Calculated properties

crystal; space group; theory; net magnetization [μ_B/atom]
rhombohedral NiPd; R-3m; PBE; 0.52
La3Co8B2Si4; Fmmm; PBE; 0.00